MnIrNiIn in F-43m
functional: revPBE
net magnetic moment μ: 1.12 μB/atom

thallium monoselenide (TlSe) in Fm-3m
functional: DFT-PBE
theoretical band gap: 0.00 eV
measured: TlSe (I4/mcm): band gap = 0.74 eV (298 K)

ZnHfF6 in Fm-3m
functional: DFT-HSE06
theoretical minimum direct band gap: 8.929 eV

Pd$_2$GeSi in Pmn2$_1$, -0.75% biaxial strain parallel to (001)
functional: DFT-r2SCAN
volume per atom: 15.4 Å³/atom